DFT results

formula	space group	case	functional	remark	result
AsGa3In3Sb5	No. 8	-	SCAN+rVV10	-	density of states within about 0.4 eV of the Fermi level 0.072 states/eV per atom
Cu4SnSb	F-43m	Mg substituting for Sn, 1 in 4	GGA-PBEsol	-	density of states within about 0.4 eV of the Fermi level 0.319 states/eV per atom
Y2Sc2AlN5	C2/m	(100) surface, 14.1 Å film	WC	-	ionization energy 2.35 eV
AlBaGa	No. 156	-	GGA-PBEsol	-	density of states within about 0.4 eV of the Fermi level 0.700 states/eV per atom
AsGe2La4	No. 122	Sb dopant on an As site, 1 in 4	r²SCAN	-	lattice constant a 9.396 Å; lattice constant c 9.352 Å; mean distance from the doped site to its 8 nearest neighbours 3.328 Å; change in volume per atom 1.418 %
NiTa4V	No. 38	-	r²SCAN	-	density of states within about 0.4 eV of the Fermi level 1.045 states/eV per atom; energy of mixing from V5Ni and Ta5Ni in the Cmmm structure 1.888 meV/atom
O8Se2SrU	No. 2	-	HSE	-	calculated widest gap near the Fermi level 3.835 eV; calculated gap between filled and empty levels 3.835 eV
Ge2La5Sb	No. 69	In dopant on a Ge site (site 2 of 2), 1 in 8	HISS	-	density of states within about 0.4 eV of the Fermi level 0.863 states/eV per atom
IrZn15	No. 187	Cd dopant on a Zn site (site 1 of 5), 1 in 45	GGA-PBEsol	-	density of states within about 0.4 eV of the Fermi level 0.269 states/eV per atom
C3NbTaV(110) surface	No. 107	8.7 Å film	vdW-DF2	doubtful: it includes the strain energy of another functional's geometry	surface energy 1.08 J/m2
LaNaO6Ti2	No. 146	neutral antisite Ti on the Na sublattice, 40-atom cell	r²SCAN	-	mean outward shift of the defect site's first shell of neighbours -0.069 Å; largest shift of a host atom 0.350 Å
ilmenite-type ZnSiO3	R-3	Fe substituting for Si, 1 in 8	GGA-PBEsol	doubtful	calculated widest gap near the Fermi level 1.026 eV
F5Fr2Zn	No. 123	neutral F vacancy (5-fold site), 32-atom cell, from the pure elements	PET-MAD-S 1.6 (machine-learned potential)	-	formation energy -0.48 eV
As2CaNi2Y	No. 164	-	vdW-DF3-opt1	-	density of states within about 0.4 eV of the Fermi level 0.600 states/eV per atom
Ag4Al3Cu	No. 10	-	r2SCAN+D4+SOC	-	calculated band gap 0.00 eV
GaPt2Zr2(010) surface	No. 15	5.6 Å film	HSE12	-	work function 3.79 eV
CdS3TeZn3	No. 8	neutral native Te interstitial, 32-atom cell	HSE	-	calculated widest gap near the Fermi level 1.351 eV; calculated gap between filled and empty levels 1.351 eV
NaRbS	No. 129	Ag dopant on a Na site, 1 in 8	DD-PBE0	-	calculated widest gap near the Fermi level 3.889 eV; calculated gap between filled and empty levels 3.889 eV
15R-SZn	No. 160	Sb dopant on a S site (site 4 of 5), 20% Sb	r²SCAN	-	calculated gap between filled and empty levels 0.000 eV
ScGa2AlO6	C2/c	(001) surface, 7.7 Å film	HSE	-	calculated smallest direct gap 4.255 eV
AgHg2InS2Se2	No. 42	-	GGA-PBEsol	-	energy of mixing from AgHg2InS4 and AgHg2InSe4 in the I-42m structure 4.158 meV/atom
InSbTe2	No. 160	As dopant on a Te site (site 1 of 2), 1 in 14	r²SCAN	-	lattice constant a 4.328 Å; lattice constant c 23.86 Å; mean distance from the doped site to its 6 nearest neighbours 2.964 Å; change in volume per atom -3.722 %
AuKMgSe2	No. 13	neutral native Mg interstitial, 30-atom cell	HSE	-	calculated widest gap near the Fermi level 2.231 eV; calculated gap between filled and empty levels 2.231 eV
Magnéli phase Ti6O11	P-1	-	MS-PBEl	-	density of states within about 0.4 eV of the Fermi level 0.395 states/eV per atom; spin polarisation near the Fermi level 56.07 %; largest spin moment on one atom 0.468 μB